DFT results

Task: estimate the r2SCAN result for OsBr4 (Cmmm).
Answer: density 5.70 g/cm³, energy above competing phases -96 meV/atom and cohesive energy 2.94 eV/atom

Q: What does r2SCAN give for LuRu2Si2 (I4/mmm)?
A: The density is 8.93 g/cm³, the energy above competing phases is -123 meV/atom, the cohesive energy is 6.18 eV/atom and the states at Fermi level is 0.43 per eV per atom.

Q: What does PBE give for Pd3Pt3Ga2Si (P-62m)?
A: The density is 12.96 g/cm³, the energy above competing phases is 12 meV/atom, the cohesive energy is 4.80 eV/atom and the states at Fermi level is 0.41 per eV per atom.

Task: estimate the r2SCAN+rVV10 result for RbBeSb (P63/mmc).
Answer: density 4.08 g/cm³, energy above competing phases 46 meV/atom and cohesive energy 2.84 eV/atom

Q: What does r2SCAN give for RaNd2FeO5 (I4/mcm)?
A: The density is 7.92 g/cm³ and the energy above competing phases is 57 meV/atom.

Q: What does r2SCAN give for CsHS (P4/nmm)?
A: The density is 3.43 g/cm³, the energy above competing phases is 18 meV/atom and the cohesive energy is 2.91 eV/atom.

Q: What does r2SCAN+rVV10 give for Ca2PH (R-3m)?
A: The density is 2.15 g/cm³ and the cohesive energy is 3.55 eV/atom.

Task: estimate the r2SCAN result for CsRbO (R-3m).
Answer: density 4.25 g/cm³, energy above competing phases 13 meV/atom and cohesive energy 2.50 eV/atom

Q: What does PBE give for GdPd2Si2 (I4/mmm)?
A: The density is 8.12 g/cm³, the energy above competing phases is -79 meV/atom, the cohesive energy is 4.98 eV/atom and the states at Fermi level is 0.51 per eV per atom.

Q: What does r2SCAN give for LaCu (Pm-3m)?
A: The density is 6.92 g/cm³, the energy above competing phases is 52 meV/atom, the cohesive energy is 4.02 eV/atom and the states at Fermi level is 0.68 per eV per atom.

Q: What does r2SCAN give for CrP2 (C2/m)?
A: The density is 5.04 g/cm³, the energy above competing phases is 79 meV/atom, the cohesive energy is 3.77 eV/atom and the states at Fermi level is 0.20 per eV per atom.

Q: What does r2SCAN+rVV10 give for Eu2PO3N (P21/m)?
A: The density is 6.85 g/cm³, the energy above competing phases is 85 meV/atom and the cohesive energy is 5.67 eV/atom.

Q: What does optB86b-vdW give for NaSnN (P63mc)?
A: The density is 4.86 g/cm³ and the energy above competing phases is 16 meV/atom.

Q: What does r2SCAN give for Rb2NaInF6 (Fm-3m)?
A: The density is 4.33 g/cm³, the energy above competing phases is -49 meV/atom and the cohesive energy is 4.04 eV/atom.

Task: estimate the r2SCAN result for TiVPdSb3 (R3c).
Answer: density 7.30 g/cm³, cohesive energy 3.86 eV/atom and states at Fermi level 0.60 per eV per atom

Q: What does r2SCAN give for ThRh6SnAs3 (P-6m2)?
A: The density is 10.88 g/cm³, the cohesive energy is 5.29 eV/atom and the states at Fermi level is 0.419 per eV per atom.

Q: What does r2SCAN give for K3Ag2O4 (Cmcm)?
A: The density is 3.92 g/cm³, the energy above competing phases is -3 meV/atom and the cohesive energy is 3.10 eV/atom.

Task: estimate the r2SCAN result for Na4BaO3 (P3m1).
Answer: density 3.40 g/cm³, energy above competing phases 99 meV/atom and cohesive energy 3.47 eV/atom

Task: estimate the r2SCAN result for LiBe3BO5 (P1).
Answer: density 2.97 g/cm³, energy above competing phases 22 meV/atom and cohesive energy 6.13 eV/atom

Task: estimate the PBE result for K2PdCl6 (P21/c).
Answer: density 2.63 g/cm³, energy above competing phases -93 meV/atom and cohesive energy 2.76 eV/atom

Q: What does r2SCAN give for Mn3Ni4Al (P4/mmm)?
A: The density is 7.24 g/cm³, the energy above competing phases is 15 meV/atom, the cohesive energy is 4.37 eV/atom and the states at Fermi level is 0.39 per eV per atom.

Q: What does r2SCAN give for Cs3Al2TaO7 (P63/mmc)?
A: The density is 5.99 g/cm³, the energy above competing phases is 67 meV/atom and the cohesive energy is 5.59 eV/atom.

Task: estimate the r2SCAN result for CsZn4As3 (P4/mmm).
Answer: density 5.52 g/cm³ and cohesive energy 2.30 eV/atom

Task: estimate the r2SCAN result for Li5Fe2N4 (I222).
Answer: density 3.19 g/cm³ and cohesive energy 3.79 eV/atom